| Formula | Symmetry | Functional | Remark | Excess enthalpy over a mechanical mixture of Fm3̄m PbSe and Fm3̄m PbTe [meV per atom] |
|---|---|---|---|---|
| Pb2TeSe | P4/mmm | DFT-LDA | doubtful: the cell and its end members may not have kept one structure | 32.91 |